First-principles data

We ran GGA-PBE on CrTiCN [R3m] (-3% biaxial strain in the (0001) plane) and found that its computed Eg is 0.00 eV.

When RhCo4Ni [P3m1] is calculated with GGA-PBEsol, the density of states within about 0.2 eV of the Fermi energy is 1.265 states/eV per atom, the degree of spin polarisation around EF is -45.89 % and the maximum local spin moment is 1.711 μB.

We ran PET-OMAD-S (machine-learned potential) on Mg2CdBiCl3 [P4/mmm] and found that its polycrystalline shear modulus in the Voigt-Reuss-Hill approximation is 23.30 GPa, its VRH Young's modulus is 58.82 GPa, its single-crystal elastic constant C11 is 78.52 GPa, its single-crystal elastic constant C12 is 15.51 GPa, its single-crystal elastic constant C13 is 22.52 GPa and its single-crystal elastic constant C33 is 96.33 GPa.

When ordered MnSe0.5Te0.5 [P-6m2] (+1.2% biaxial strain in the (0001) plane) is calculated with GGA-PBE, the maximum local spin moment is 3.911 μB, the E(ε) − E(0) is 1.130 meV atom⁻¹ and the average in-plane stress (σxx + σyy)/2 (tensile > 0) is 1.018 GPa.